Calculated properties

Pd2SnRuTe6 [P2/m] was studied in r2SCAN+rVV10, where its heat of formation equals -0.3 eV atom⁻¹.